Simulation summary

formula, symmetry, case, method, remark, result
monoclinic HfO2, P21/c, "Sr on Hf's site next to W on Hf's site, in its lowest form at each charge", hybrid DFT (HSE06), not checked against measurements, "trap level E_t − E_v (1−/2−) 4.00 eV; pressure derivative of the (-1/-2) level position above the valence-band maximum 24 meV/GPa; pressure dependence of the (-1/-2) level depth below E_C, d(E_C − E_T)/dP -24 meV/GPa"
interstitial Sb solute atom in amorphous Si:H with c_H = 10 at.%, -, "ensemble mean over amorphous models, lowest-energy site in each", r2SCAN+rVV10 on r2SCAN geometries, "not checked against measurements; a learned potential made the glass; a charge between them is left out, as it didn't stay on the guest", trap level E_t − E_v (1+/1−) 0.61 eV
HZO, No. 2, "Re substitutional on Hf, alloy with ordered site occupancies", DD-RSH-CAM, "spin-orbit coupling matters here, and is left out; less sure for a partly filled d or f shell", acceptor ionization energy (0/1−) 5.35 eV; trap depth E_c − E_t (0/1−) 1.17 eV; trap level E_t − E_v (1−/3−) 5.88 eV; trap depth E_c − E_t (1−/3−) 0.65 eV
rutile tin dioxide, -, "O vacancy, total magnetization (μB): 0 for q = +2, 1 for q = +1", DFT (r2SCAN), this method missed its lab check, trap level E_t − E_v (2+/1+) 1.41 eV; trap depth E_c − E_t (2+/1+) 0.36 eV
corundum (alumina), -, "Os substitutional on Al, most stable geometry for each charge state", DD-r2SCAN, not checked against measurements, "trap level E_t − E_v (1+/0) 4.52 eV; pressure derivative of the (+1/0) level position above the valence-band maximum 3 meV/GPa; pressure dependence of the (+1/0) level depth below E_C, d(E_C − E_T)/dP 48 meV/GPa"
alpha-gallium nitride, -, B substitutional on Ga, r2SCAN with HSE06 band edges + a polaron self-interaction correction, a charge may not be stable; the host's gap may be too narrow, trap level E_t − E_v (1+/0) 0.11 eV; donor ionization energy (1+/0) 3.10 eV
β-gallium oxide, -, "O vacancy paired with a Li substitutional on Ga, Ga site with 6 O neighbours at a mean 2.00 Å and O site with 3 Ga neighbours at a mean 1.87 Å, magnetic moment 1 μ_B at q = -1 and 0 μ_B at q = -2, metastable configuration at q = -1", hybrid DFT (HSE06), one charge is never the lowest (negative U), trap level E_t − E_v (1−/2−) 2.57 eV; trap depth E_c − E_t (1−/2−) 1.64 eV
Ca interstitial in amorphous SiOCN with an H content of 11%, -, "ensemble mean over amorphous models, lowest-energy site in each", r2SCAN+rVV10 on r2SCAN geometries, "not checked against measurements; the glass is a bond-switching model; a charge between them is left out, as it didn't stay on the guest", trap level E_t − E_v (2+/0) 2.16 eV
diamond cubic Si, Fd-3m, "Au on Si's site next to interstitial Na, net spin 1 μB at charge +1 and 0 μB at charge 0", DD-r2SCAN, the spin is unsure, trap level E_t − E_v (1+/0) 0.30 eV; donor ionization energy (1+/0) 0.85 eV
β-molybdenum disilicide, -, Au in an interstitial position, r2SCAN with HSE06 band edges, "an unsure finite-size correction; a lower state may be missing; spin-orbit coupling matters here, and is left out; less sure for a partly filled d or f shell; a charge may not be stable; this method missed its lab check", trap level E_t − E_v (1+/1−) 0.46 eV; trap depth E_c − E_t (1+/1−) 0.08 eV
Ag adatom on a freestanding 1T-phase HfS2 monolayer, -, -, rev-vdW-DF2, "a shallow level, mostly set by the cell's size; depends on the cell's size; such values missed their lab check", trap level E_t − E_v (1+/0) 1.00 eV; donor ionization energy (1+/0) 0.22 eV; position of the +1/0 defect transition level relative to E_vac -5.52 eV
4H-silicon carbide, -, "P substitutional on Si paired with a Cl substitutional on C, most stable geometry for each charge state", DD-r2SCAN, its two charges lie on unlike sites or axes; not checked against measurements, "trap level E_t − E_v (2+/1+) 2.37 eV; pressure derivative of the (+2/+1) level position above the valence-band maximum 6 meV/GPa; pressure dependence of the (+2/+1) level depth below E_C, d(E_C − E_T)/dP -3 meV/GPa"
GaAl3P4, P-43m, "Mo on Ga's site, an ordered alloy", r2SCAN with HSE06 band edges, less sure for a partly filled d or f shell, trap level E_t − E_v (1+/0) 1.47 eV; donor ionization energy (1+/0) 0.84 eV; acceptor ionization energy (0/1−) 2.10 eV; trap depth E_c − E_t (0/1−) 0.20 eV
antiferroelectric lead zirconate, -, Ru substitutional on Zr, hybrid DFT (HSE06), less sure for a partly filled d or f shell; the host's gap is unsure, trap level E_t − E_v (1+/0) 1.41 eV; donor ionization energy (1+/0) 2.52 eV; acceptor ionization energy (0/1−) 2.12 eV; trap depth E_c − E_t (0/1−) 1.81 eV; trap level E_t − E_v (1−/2−) 2.66 eV; trap depth E_c − E_t (1−/2−) 1.26 eV
monoclinic ZrO2, P21/c, "Ca on Zr's site next to interstitial H, in its lowest form at each charge", DD-r2SCAN, the pair may not be bound; not checked against measurements, "trap level E_t − E_v (1−/3−) 4.88 eV; pressure derivative of the (-1/-3) level position above the valence-band maximum 17 meV/GPa; pressure dependence of the (-1/-3) level depth below E_C, d(E_C − E_T)/dP -15 meV/GPa"
atomic titanium adsorbed on suspended monolayer 2H-WSe2 subjected to 4% equibiaxial tension, -, -, dielectric-dependent range-separated hybrid r2SCAN, such values missed their lab check, trap level E_t − E_v (2+/1+) 0.27 eV; trap depth E_c − E_t (2+/1+) 1.69 eV; position of the +2/+1 defect transition level relative to E_vac -5.58 eV